{"compound": "hydroxylated monoclinic ZrO2(-111), with 4.5 bridging OH per nm²", "system": "reaction O-H* + Ru(EtCp)2 → O-Ru(EtCp)* + EtCpH (Ru(EtCp)2 = bis(ethylcyclopentadienyl)ruthenium) at a full inhibitor layer of 3-hexyne (bound by hexyne + H* → C6H11*; 3.0 per nm²), less one molecule per cell,, 1.33 nm² cell, gas at 10 Pa", "method": "transition-state theory on ωB97M-V//r2SCAN+rVV10", "remark": "not checked against measurements; the reference layer relaxed to a lower form; with estimated vibrations", "log10 of the net turnover frequency in s⁻¹ at 150 °C, neglecting competing reactions": -23.4, "log10 of the net turnover frequency in s⁻¹ at 250 °C, neglecting competing reactions": -18.0, "log10 of the net turnover frequency in s⁻¹ at 350 °C, neglecting competing reactions": -14.3}